Simulation summary

SrFeO2Cl (010) (C2/m), 7.8 Å film
functional: PBEsol
remark: not the ground state
electron affinity: 3.55 eV

Sr2OTe (110) (Cmcm), 8.1 Å film
functional: r2SCAN
electron affinity: 1.79 eV